Calculated properties

HSE06 hybrid DFT run on α-gallium(III) nitride, P at the N position complexed with an interstitial Be atom, charge +1, spin 1/2, about Cs symmetry, nucleus: Ga with 4 N at 1.93 to 2.02 Å, 3.74 Å from the atom with the most spin, mean of 2 alike (remark: this charge is never the stable one; the isotropic part lacks core polarization) finished: smallest-magnitude principal value of the ⁶⁹Ga hyperfine tensor = 57.3 MHz, ⁶⁹Ga A-tensor eigenvalue of intermediate magnitude = 57.5 MHz, gallium-69 hyperfine parameter along the principal axis of strongest coupling = 64.5 MHz